Computed values

r²SCAN run on thiospinel CuTi2S4 finished: maximum local magnetic moment = 0.31 Bohr magnetons, μ0M = 0.07 T, absolute DOS spin polarization at EF = 55 %, FM stabilisation energy against the most favourable competing order = 7 meV per magnetic atom
r²SCAN run on Co2In2Si3 in P-3m1, trigonal finished: maximum local magnetic moment = 0.86 Bohr magnetons, μ0M = 0.00 T, absolute DOS spin polarization at EF = 0.00 %, FM stabilisation energy against the most favourable competing order = -4 meV per magnetic atom
r²SCAN+rVV10 run on GdBi3O6 in P-42m (remark: the magnetic order is undecided) finished: maximum local magnetic moment = 6.86 Bohr magnetons, μ0M = 0.00 T, FM stabilisation energy against the most favourable competing order = -1 meV per magnetic atom
r²SCAN+U run on ditungsten pentoxide in Cm, monoclinic finished: maximum local magnetic moment = 1.22 Bohr magnetons, μ0M = 0.00 T, FM stabilisation energy against the most favourable competing order = -27 meV per magnetic atom